| Formula | Symmetry | Functional | Computed minimum direct band gap [eV] |
|---|---|---|---|
| Cs3Nb2AsSe11 | Cc | DFT-r2SCAN | 1.55 |